At the r²SCAN+rVV10 level, the Al2BiP(112) surface in I-42d shows a surface energy of 0.9 J/m2.